Simulation summary

Formula & Symmetry & Method & Remark & Calculated electronic band gap [eV] \\
\hline
La4PdPtN4 & Cmmm & r²SCAN+rVV10 & doubtful: the gap is so narrow that the bands may be crossed or inverted & 0.10 \\